DFT results

Fr6BaCl8 (No. 225)
functional: r²SCAN+rVV10
density-of-states mass of conduction electrons: 0.41 m₀
effective density of states at the conduction band edge at 300 K: 6.7e+18 cm^-3
energy difference between the first and second conduction bands: 0.89 eV
effective mass of holes: 1.8 m₀
density of states effective mass of holes: 9.8 m₀
hole effective density of states (Nv) at 300 K: 7.7e+20 cm^-3